Computed values

crystal	symmetry	functional	remark	mixing enthalpy with respect to P63/mmc LaHI2 and P63/mmc ScHI2 [meV atom⁻¹]
LaScH2I4	C2/m, No. 12	B3LYP	doubtful: it includes the strain energy of another functional's geometry	30.25